Relaxed structures from a DFT study of these cases, among others:
- a bilayer of HfSSe (S-Hf-Se from the bottom) on ZrS2 in AbC AbC stacking; sites lettered from the bottom, anions in capitals, strained to a common lattice
- a bilayer of HfSSe (S-Hf-Se from the bottom) on ZrS2 in AbC BcA stacking; sites lettered from the bottom, anions in capitals, strained to a common lattice
- a bilayer of HfSSe (S-Hf-Se from the bottom) on ZrS2 midway between AbC AbC and AbC BcA stacking; sites lettered from the bottom, anions in capitals, strained to a common lattice
- a bilayer of HfSSe (S-Hf-Se from the bottom) on ZrS2 in AbC CaB stacking; sites lettered from the bottom, anions in capitals, strained to a common lattice
- a bilayer of HfSSe (S-Hf-Se from the bottom) on ZrS2 sliding from AbC AbC to AbC BcA stacking; sites lettered from the bottom, anions in capitals, strained to a common lattice
- a bilayer of HfSSe (S-Hf-Se from the bottom) on ZrS2 with its upper layer shifted 1/6 of the cell's long diagonal from AbC CaB stacking; sites lettered from the bottom, anions in capitals, strained to a common lattice
- a bilayer of HfSSe (S-Hf-Se from the bottom) on ZrS2 with its upper layer shifted 5/12 of the cell's long diagonal from AbC CaB stacking; sites lettered from the bottom, anions in capitals, strained to a common lattice
- a bilayer of HfSSe (S-Hf-Se from the bottom) on ZrS2 with its upper layer shifted 7/12 of the cell's long diagonal from AbC CaB stacking; sites lettered from the bottom, anions in capitals, strained to a common lattice

They can include metastable forms, forms that only their symmetry keeps from distorting, and reference structures, such as a clean host or a free molecule. Many lattices were held, and may come from another functional.

A free-standing sheet (1 Hf, 3 S, 1 Se and 1 Zr atoms), relaxed in r2SCAN+rVV10:
6
Lattice="3.1885 -1.8409 0 3.1885 1.8409 0 0 0 24" pbc="T T F"
S 0 0 7.272
Zr 2.126 0 8.712
S 4.251 0 10.151
S 4.251 0 13.73
Hf 0 0 15.118
Se 2.126 0 16.728

A free-standing sheet (1 Hf, 3 S, 1 Se and 1 Zr atoms), relaxed in r2SCAN+rVV10 with the layers' lateral shift held:
6
Lattice="3.1885 -1.8409 0 3.1885 1.8409 0 0 0 24" pbc="T T F"
S 0.001 0 7.389
Zr 2.129 0 8.829
S 4.248 0 10.269
S 5.318 0 13.613
Hf 1.061 0 15.001
Se 3.187 0 16.611

A free-standing sheet (1 Hf, 3 S, 1 Se and 1 Zr atoms), relaxed in r2SCAN+rVV10:
6
Lattice="3.1885 -1.8409 0 3.1885 1.8409 0 0 0 24" pbc="T T F"
S 0 0 7.551
Zr 2.126 0 8.991
S 4.251 0 10.432
S 0 0 13.45
Hf 2.126 0 14.839
Se 4.251 0 16.448

A free-standing sheet (1 Hf, 3 S, 1 Se and 1 Zr atoms), relaxed in r2SCAN+rVV10 with the layers' lateral shift held:
6
Lattice="3.1885 -1.8409 0 3.1885 1.8409 0 0 0 24" pbc="T T F"
S 6.376 0 7.52
Zr 2.125 0 8.96
S 4.253 0 10.401
S 0.529 0 13.481
Hf 2.657 0 14.87
Se 4.784 0 16.48

A free-standing sheet (1 Hf, 3 S, 1 Se and 1 Zr atoms), relaxed in r2SCAN+rVV10 with the layers' lateral shift held:
6
Lattice="3.1885 -1.8409 0 3.1885 1.8409 0 0 0 24" pbc="T T F"
S -0.001 0 7.481
Zr 2.126 0 8.921
S 4.252 0 10.361
S 1.062 0 13.521
Hf 3.188 0 14.91
Se 5.315 0 16.519

A free-standing sheet (1 Hf, 3 S, 1 Se and 1 Zr atoms), relaxed in r2SCAN+rVV10 with the layers' lateral shift held:
6
Lattice="3.1885 -1.8409 0 3.1885 1.8409 0 0 0 24" pbc="T T F"
S 0 0 7.476
Zr 2.126 0 8.915
S 4.251 0 10.355
S 1.595 0 13.526
Hf 3.719 0 14.915
Se 5.846 0 16.524

A free-standing sheet (1 Hf, 3 S, 1 Se and 1 Zr atoms), relaxed in r2SCAN+rVV10:
6
Lattice="3.1885 -1.8409 0 3.1885 1.8409 0 0 0 24" pbc="T T F"
S 0 0 7.491
Zr 2.126 0 8.931
S 4.251 0 10.371
S 2.126 0 13.511
Hf 4.251 0 14.899
Se 0 0 16.509

A free-standing sheet (1 Hf, 3 S, 1 Se and 1 Zr atoms), relaxed in r2SCAN+rVV10 with the layers' lateral shift held:
6
Lattice="3.1885 -1.8409 0 3.1885 1.8409 0 0 0 24" pbc="T T F"
S -0.001 0 7.375
Zr 2.123 0 8.815
S 4.254 0 10.255
S 3.186 0 13.627
Hf 5.316 0 15.015
Se 1.064 0 16.624

A free-standing sheet (1 Hf, 1 S and 1 Se atoms), relaxed in rev-vdW-DF2:
3
Lattice="3.1756 -1.8334 0 3.1756 1.8334 0 0 0 17" pbc="T T F"
S 0 0 6.981
Hf 2.117 0 8.384
Se 4.234 0 10.019

A free-standing sheet (1 Hf, 3 S, 1 Se and 1 Zr atoms), relaxed in rev-vdW-DF2:
6
Lattice="3.1756 -1.8334 0 3.1756 1.8334 0 0 0 24" pbc="T T F"
S 0 0 7.294
Zr 2.117 0 8.748
S 4.234 0 10.2
S 4.234 0 13.667
Hf 0 0 15.07
Se 2.117 0 16.706

A free-standing sheet (1 Hf, 3 S, 1 Se and 1 Zr atoms), relaxed in rev-vdW-DF2 with the layers' lateral shift held:
6
Lattice="3.1756 -1.8334 0 3.1756 1.8334 0 0 0 24" pbc="T T F"
S 0.001 0 7.402
Zr 2.12 0 8.855
S 4.23 0 10.308
S 5.296 0 13.559
Hf 1.057 0 14.962
Se 3.174 0 16.598

A free-standing sheet (1 Hf, 3 S, 1 Se and 1 Zr atoms), relaxed in rev-vdW-DF2:
6
Lattice="3.1756 -1.8334 0 3.1756 1.8334 0 0 0 24" pbc="T T F"
S 0 0 7.56
Zr 2.117 0 9.013
S 4.234 0 10.469
S 0 0 13.399
Hf 2.117 0 14.804
Se 4.234 0 16.44

A free-standing sheet (1 Hf, 3 S, 1 Se and 1 Zr atoms), relaxed in rev-vdW-DF2 with the layers' lateral shift held:
6
Lattice="3.1756 -1.8334 0 3.1756 1.8334 0 0 0 24" pbc="T T F"
S 6.35 0 7.525
Zr 2.117 0 8.978
S 4.236 0 10.433
S 0.528 0 13.434
Hf 2.646 0 14.839
Se 4.765 0 16.475

A free-standing sheet (1 Hf, 3 S, 1 Se and 1 Zr atoms), relaxed in rev-vdW-DF2 with the layers' lateral shift held:
6
Lattice="3.1756 -1.8334 0 3.1756 1.8334 0 0 0 24" pbc="T T F"
S 6.35 0 7.484
Zr 2.117 0 8.937
S 4.235 0 10.391
S 1.058 0 13.476
Hf 3.175 0 14.88
Se 5.294 0 16.516

A free-standing sheet (1 Hf, 3 S, 1 Se and 1 Zr atoms), relaxed in rev-vdW-DF2 with the layers' lateral shift held:
6
Lattice="3.1756 -1.8334 0 3.1756 1.8334 0 0 0 24" pbc="T T F"
S 0 0 7.477
Zr 2.118 0 8.929
S 4.234 0 10.384
S 1.588 0 13.484
Hf 3.704 0 14.888
Se 5.822 0 16.524

A free-standing sheet (1 Hf, 3 S, 1 Se and 1 Zr atoms), relaxed in rev-vdW-DF2:
6
Lattice="3.1756 -1.8334 0 3.1756 1.8334 0 0 0 24" pbc="T T F"
S 0 0 7.487
Zr 2.117 0 8.94
S 4.234 0 10.394
S 2.117 0 13.473
Hf 4.234 0 14.877
Se 0 0 16.513

A free-standing sheet (1 Hf, 3 S, 1 Se and 1 Zr atoms), relaxed in rev-vdW-DF2 with the layers' lateral shift held:
6
Lattice="3.1756 -1.8334 0 3.1756 1.8334 0 0 0 24" pbc="T T F"
S 0 0 7.384
Zr 2.114 0 8.838
S 4.237 0 10.291
S 3.173 0 13.576
Hf 5.295 0 14.98
Se 1.059 0 16.616

A free-standing sheet (1 Hf, 1 S and 1 Se atoms), relaxed in optB86b-vdW:
3
Lattice="3.1713 -1.8309 0 3.1713 1.8309 0 0 0 17" pbc="T T F"
S 0 0 6.979
Hf 2.114 0 8.384
Se 4.228 0 10.021

A free-standing sheet (1 Hf, 3 S, 1 Se and 1 Zr atoms), relaxed in optB86b-vdW:
6
Lattice="3.1713 -1.8309 0 3.1713 1.8309 0 0 0 24" pbc="T T F"
S 0 0 7.288
Zr 2.114 0 8.744
S 4.228 0 10.199
S 4.228 0 13.669
Hf 0 0 15.074
Se 2.114 0 16.712

A free-standing sheet (1 Hf, 3 S, 1 Se and 1 Zr atoms), relaxed in optB86b-vdW with the layers' lateral shift held:
6
Lattice="3.1713 -1.8309 0 3.1713 1.8309 0 0 0 24" pbc="T T F"
S 0.001 0 7.394
Zr 2.117 0 8.85
S 4.225 0 10.305
S 5.289 0 13.562
Hf 1.055 0 14.968
Se 3.17 0 16.606

A free-standing sheet (1 Hf, 3 S, 1 Se and 1 Zr atoms), relaxed in optB86b-vdW:
6
Lattice="3.1713 -1.8309 0 3.1713 1.8309 0 0 0 24" pbc="T T F"
S 0 0 7.552
Zr 2.114 0 9.007
S 4.228 0 10.465
S 0 0 13.403
Hf 2.114 0 14.811
Se 4.228 0 16.449

A free-standing sheet (1 Hf, 3 S, 1 Se and 1 Zr atoms), relaxed in optB86b-vdW with the layers' lateral shift held:
6
Lattice="3.1713 -1.8309 0 3.1713 1.8309 0 0 0 24" pbc="T T F"
S 6.341 0 7.518
Zr 2.114 0 8.973
S 4.23 0 10.43
S 0.527 0 13.438
Hf 2.643 0 14.845
Se 4.759 0 16.483

A free-standing sheet (1 Hf, 3 S, 1 Se and 1 Zr atoms), relaxed in optB86b-vdW with the layers' lateral shift held:
6
Lattice="3.1713 -1.8309 0 3.1713 1.8309 0 0 0 24" pbc="T T F"
S 6.342 0 7.477
Zr 2.114 0 8.932
S 4.229 0 10.389
S 1.056 0 13.479
Hf 3.171 0 14.886
Se 5.287 0 16.524

A free-standing sheet (1 Hf, 3 S, 1 Se and 1 Zr atoms), relaxed in optB86b-vdW with the layers' lateral shift held:
6
Lattice="3.1713 -1.8309 0 3.1713 1.8309 0 0 0 24" pbc="T T F"
S 0 0 7.469
Zr 2.115 0 8.924
S 4.228 0 10.381
S 1.586 0 13.487
Hf 3.699 0 14.893
Se 5.814 0 16.531

A free-standing sheet (1 Hf, 3 S, 1 Se and 1 Zr atoms), relaxed in optB86b-vdW:
6
Lattice="3.1713 -1.8309 0 3.1713 1.8309 0 0 0 24" pbc="T T F"
S 0 0 7.48
Zr 2.114 0 8.935
S 4.228 0 10.392
S 2.114 0 13.476
Hf 4.228 0 14.883
Se 0 0 16.52

A free-standing sheet (1 Hf, 3 S, 1 Se and 1 Zr atoms), relaxed in optB86b-vdW with the layers' lateral shift held:
6
Lattice="3.1713 -1.8309 0 3.1713 1.8309 0 0 0 24" pbc="T T F"
S 0 0 7.378
Zr 2.111 0 8.833
S 4.231 0 10.289
S 3.168 0 13.579
Hf 5.287 0 14.985
Se 1.058 0 16.622

A free-standing sheet (1 Hf, 3 S, 1 Se and 1 Zr atoms), relaxed in LDA:
6
Lattice="3.1286 -1.8063 0 3.1286 1.8063 0 0 0 24" pbc="T T F"
S 0 0 7.384
Zr 2.086 0 8.826
S 4.172 0 10.27
S 4.172 0 13.604
Hf 0 0 14.996
Se 2.086 0 16.616

A free-standing sheet (1 Hf, 3 S, 1 Se and 1 Zr atoms), relaxed in LDA with the layers' lateral shift held:
6
Lattice="3.1286 -1.8063 0 3.1286 1.8063 0 0 0 24" pbc="T T F"
S 0 0 7.493
Zr 2.087 0 8.935
S 4.17 0 10.379
S 5.216 0 13.495
Hf 1.042 0 14.887
Se 3.128 0 16.507

A free-standing sheet (1 Hf, 3 S, 1 Se and 1 Zr atoms), relaxed in LDA:
6
Lattice="3.1286 -1.8063 0 3.1286 1.8063 0 0 0 24" pbc="T T F"
S 0 0 7.656
Zr 2.086 0 9.097
S 4.172 0 10.545
S 0 0 13.329
Hf 2.086 0 14.725
Se 4.172 0 16.344

A free-standing sheet (1 Hf, 3 S, 1 Se and 1 Zr atoms), relaxed in LDA with the layers' lateral shift held:
6
Lattice="3.1286 -1.8063 0 3.1286 1.8063 0 0 0 24" pbc="T T F"
S 6.256 0 7.62
Zr 2.085 0 9.061
S 4.173 0 10.509
S 0.52 0 13.365
Hf 2.607 0 14.76
Se 4.695 0 16.38

A free-standing sheet (1 Hf, 3 S, 1 Se and 1 Zr atoms), relaxed in LDA with the layers' lateral shift held:
6
Lattice="3.1286 -1.8063 0 3.1286 1.8063 0 0 0 24" pbc="T T F"
S 6.256 0 7.569
Zr 2.086 0 9.011
S 4.172 0 10.457
S 1.042 0 13.417
Hf 3.128 0 14.811
Se 5.216 0 16.431

A free-standing sheet (1 Hf, 3 S, 1 Se and 1 Zr atoms), relaxed in LDA with the layers' lateral shift held:
6
Lattice="3.1286 -1.8063 0 3.1286 1.8063 0 0 0 24" pbc="T T F"
S 0 0 7.556
Zr 2.086 0 8.998
S 4.171 0 10.443
S 1.564 0 13.431
Hf 3.65 0 14.824
Se 5.736 0 16.444

A free-standing sheet (1 Hf, 3 S, 1 Se and 1 Zr atoms), relaxed in LDA:
6
Lattice="3.1286 -1.8063 0 3.1286 1.8063 0 0 0 24" pbc="T T F"
S 0 0 7.564
Zr 2.086 0 9.005
S 4.172 0 10.451
S 2.086 0 13.423
Hf 4.172 0 14.816
Se 0 0 16.436

A free-standing sheet (1 Hf, 3 S, 1 Se and 1 Zr atoms), relaxed in LDA with the layers' lateral shift held:
6
Lattice="3.1286 -1.8063 0 3.1286 1.8063 0 0 0 24" pbc="T T F"
S 0 0 7.469
Zr 2.085 0 8.911
S 4.172 0 10.355
S 3.128 0 13.519
Hf 5.215 0 14.911
Se 1.043 0 16.532

A free-standing sheet (1 Hf, 3 S, 1 Se and 1 Zr atoms), relaxed in r2SCAN+rVV10 with the layers' lateral shift held:
6
Lattice="3.1885 -1.8409 0 3.1885 1.8409 0 0 0 24" pbc="T T F"
S 3.188 1.839 7.439
Zr 2.126 -0.001 8.879
S 4.252 0.003 10.319
S 1.062 0.457 13.563
Hf 3.188 0.461 14.952
Se 5.315 0.462 16.561
